Calculated properties

When Ac2NiMnO6 (space group I4/m) is calculated with r²SCAN+U fit to orders, the magnon bandwidth by the fit to orders is 239 meV, the Curie-Weiss temperature by the fit to orders is 456 K and the spin-wave stiffness by the fit to orders is 158 meV Å².